Simulation summary

Calculations on Na3BeAlSi2O8 (space group P21212) (ion: Na, by: vacancy, directions: 1) with a learned potential (on structures that it relaxed and DFT didn't) yield an activation energy for sodium migration by the vacancy mechanism along the most favourable path, from a machine-learned interatomic potential of 0.62 eV.